DFT results

grain-boundary diffusion of O along the Σ11 (113)[1-10] symmetric tilt boundary of fcc Au was studied in RPBE (remark: the same calculation in r2SCAN missed its lab check), where its sum of migration energy along [1-10] and any defect formation energy equals 0.40 eV, its sum of migration energy along [33-2] and any defect formation energy equals 0.51 eV, its activation energy in the easiest direction minus the bulk value equals -0.17 eV and its effective boundary activation energy with segregation, Qgb + E_seg, minus the bulk activation energy (lowest-Q direction) equals -0.36 eV. N diffusion along the Σ13 (31-40)[0001] symmetric tilt grain boundary in hcp Ru was studied in RPBE (remark: the same calculation in r2SCAN missed its lab check), where its sum of migration energy along [0001] and any defect formation energy equals 0.51 eV, its sum of migration energy along [5-720] and any defect formation energy equals 1.57 eV, its activation energy in the easiest direction minus the bulk value equals -0.37 eV and its effective boundary activation energy with segregation, Qgb + E_seg, minus the bulk activation energy (lowest-Q direction) equals -1.75 eV. Within GGA-PBEsol, migration of Al along a Σ3 [1-10](111) symmetric tilt grain boundary in fcc-Ir (remark: the same calculation in r2SCAN missed its lab check) is found to have a sum of migration energy along [1-10] and any defect formation energy of 3.96 eV, a sum of migration energy along [11-2] and any defect formation energy of 3.96 eV, an activation energy in the easiest direction minus the bulk value of -0.49 eV and an effective boundary activation energy with segregation, Qgb + E_seg, minus the bulk activation energy (lowest-Q direction) of -0.64 eV. H diffusion along the coincidence interface of Cu(111) with Al-terminated α-Al2O3(0001) (matched at 13:4 surface cells, rotated by 13.9°, Al2O3 strained by -4.2% and -4.2%) was studied in GGA-PBEsol (remark: the same calculation in r2SCAN missed its lab check; an idealized interface; the cell's two interfaces act on each other across the thin layer), where its sum of migration energy along [-101] and any defect formation energy equals 0.51 eV, its sum of migration energy along [1-21] and any defect formation energy equals 0.51 eV, its activation energy in the easiest direction minus the bulk value equals 0.10 eV and its effective boundary activation energy with segregation, Qgb + E_seg, minus the bulk activation energy (lowest-Q direction) equals -0.42 eV. Within RPBE+D4, C diffusion along the coherent interface of Cu(111) with two sheets of h-BN (surface cell ratio 1:1, misorientation 0°, ε1 = 0.7% and ε2 = 0.7% in BN) (remark: the same calculation in r2SCAN missed its lab check; an idealized interface) is found to have a sum of migration energy along [-101] and any defect formation energy of 0.22 eV, a sum of migration energy along [1-21] and any defect formation energy of 0.22 eV, an activation energy in the easiest direction minus the bulk value of -1.01 eV and an effective boundary activation energy with segregation, Qgb + E_seg, minus the bulk activation energy (lowest-Q direction) of -1.35 eV. diffusion of silicon along a Σ7 (321)[-111] symmetrical tilt grain boundary in face-centered cubic aluminum was studied in GGA-PBEsol (remark: the same calculation in r2SCAN missed its lab check), where its sum of migration energy along [-111] and any defect formation energy equals 0.91 eV, its sum of migration energy along [1-45] and any defect formation energy equals 0.91 eV, its activation energy in the easiest direction minus the bulk value equals -0.36 eV and its effective boundary activation energy with segregation, Qgb + E_seg, minus the bulk activation energy (lowest-Q direction) equals -0.65 eV. Within r²SCAN, bulk diffusion of Sb in fcc Rh (remark: this method missed its lab check) is found to have an activation energy for diffusion (including any defect formation energy) of 3.36 eV. Si diffusion along the coincidence interface of Ru(0001) with Ti-terminated TiN(111) (matched at 16:13 surface cells, rotated by 13.9°, TiN strained by 0.3% and 0.3%) was studied in RPBE (remark: the same calculation in r2SCAN missed its lab check; an idealized interface), where its sum of migration energy along [2-1-10] and any defect formation energy equals 3.31 eV, its sum of migration energy along [01-10] and any defect formation energy equals 3.31 eV, its activation energy in the easiest direction minus the bulk value equals -0.71 eV and its effective boundary activation energy with segregation, Qgb + E_seg, minus the bulk activation energy (lowest-Q direction) equals -1.30 eV. Within GGA-PBEsol, intergranular diffusion of C along the Σ5 (210)[001] symmetrical tilt boundary in fcc Cu (remark: the same calculation in r2SCAN missed its lab check) is found to have a sum of migration energy along [001] and any defect formation energy of 0.65 eV, a sum of migration energy along [1-20] and any defect formation energy of 1.00 eV, an activation energy in the easiest direction minus the bulk value of -0.55 eV and an effective boundary activation energy with segregation, Qgb + E_seg, minus the bulk activation energy (lowest-Q direction) of -1.42 eV. H diffusion along the coincidence interface of Ru(0001) with N-terminated wurtzite AlN(000-1) (surface cell ratio 4:3, misorientation 30°, ε1 = 0.5% and ε2 = 0.5% in AlN) was studied in r²SCAN (remark: this method missed its lab check; an idealized interface), where its sum of migration energy along [2-1-10] and any defect formation energy equals 0.54 eV, its sum of migration energy along [01-10] and any defect formation energy equals 0.54 eV, its activation energy in the easiest direction minus the bulk value equals 0.02 eV and its effective boundary activation energy with segregation, Qgb + E_seg, minus the bulk activation energy (lowest-Q direction) equals -0.05 eV. Within r²SCAN, Cu diffusion along the coincidence-site-lattice interface between Ir(111) and O-terminated α-quartz SiO2(0001) (surface cell ratio 13:4, misorientation 13.9°, ε1 = -0.4% and ε2 = -0.4% in SiO2) (remark: this method missed its lab check; an idealized interface) is found to have a sum of migration energy along [-101] and any defect formation energy of 0.95 eV, a sum of migration energy along [1-21] and any defect formation energy of 0.95 eV, an activation energy in the easiest direction minus the bulk value of -3.07 eV and an effective boundary activation energy with segregation, Qgb + E_seg, minus the bulk activation energy (lowest-Q direction) of -4.07 eV. W self-diffusion along the Σ5 (001) twist grain boundary in bcc W was studied in RPBE (remark: the same calculation in r2SCAN missed its lab check), where its sum of migration energy along [310] and any defect formation energy equals 2.27 eV, its sum of migration energy along [-130] and any defect formation energy equals 2.27 eV and its activation energy in the easiest direction minus the bulk value equals -2.60 eV. Within GGA-PBEsol, O diffusion along the coincidence interface of Cu(111) with N-terminated wurtzite AlN(000-1) (surface cell ratio 13:9, misorientation 13.9°, ε1 = -2.2% and ε2 = -2.2% in AlN) (remark: the same calculation in r2SCAN missed its lab check; an idealized interface; some host atoms leave their sites in the lowest form; the cell's two interfaces act on each other across the thin layer) is found to have a sum of migration energy along [-101] and any defect formation energy of 0.41 eV, a sum of migration energy along [1-21] and any defect formation energy of 0.41 eV, an activation energy in the easiest direction minus the bulk value of -0.16 eV and an effective boundary activation energy with segregation, Qgb + E_seg, minus the bulk activation energy (lowest-Q direction) of -1.22 eV. Al diffusion along the Σ13 (510)[001] symmetric tilt grain boundary in bcc Mo was studied in r²SCAN (remark: this method missed its lab check), where its sum of migration energy along [001] and any defect formation energy equals 2.67 eV and its sum of migration energy along [1-50] and any defect formation energy equals 4.40 eV. Ti diffusion along the coincident-site Cu(111)/TaN(0001) heterointerface (Ta-terminated, WC-type TaN) (surface cell ratio 4:3, misorientation 30°, ε1 = -0.6% and ε2 = -0.6% in TaN) was studied in RPBE (remark: the same calculation in r2SCAN missed its lab check; an idealized interface), where its sum of migration energy along [-101] and any defect formation energy equals 1.10 eV, its sum of migration energy along [1-21] and any defect formation energy equals 1.10 eV, its activation energy in the easiest direction minus the bulk value equals -0.52 eV and its effective boundary activation energy with segregation, Qgb + E_seg, minus the bulk activation energy (lowest-Q direction) equals -0.88 eV.